- Si(100)-(2×1), with one OH and one H on each dimer, and every OH on the same side of the row, surface Si atom (bonded to H and 3 Si; 1.5 Å below the surface's top heavy atom; one of 4 alike): PBEsol ΔSCF on r2SCAN+rVV10 geometries Si 2p3/2 CEBE (vs. vacuum, calibrated to one measured line) 103.86 eV, ΔEB(Si 2p3/2) relative to the substrate line 0.15 eV